Simulation summary

DFT (r2SCAN) gives Zr3As2P [Immm] an average interband dielectric loss factor ε″ over the 800–2500 nm band of 24.